DFT results

hybrid DFT (HSE06) run on Ag1 Al1 Cd2 S4(1 0 0) slab (I-42m), 8.6 Å film finished: calculated minimum vertical band gap = 2.527 eV